DFT results

## MgZnSe2 in No. 115, Re on the Mg site (Re_Mg), ordered alloy, μ(Re) = 0 eV, μ(Mg) = 0 eV, with μ = 0 for each pure element
r2SCAN+rVV10 with HSE06 band edges results
remark: an unsure finite-size correction; not checked against measurements
formation energy at the VBM for charge state +3: 2.98 eV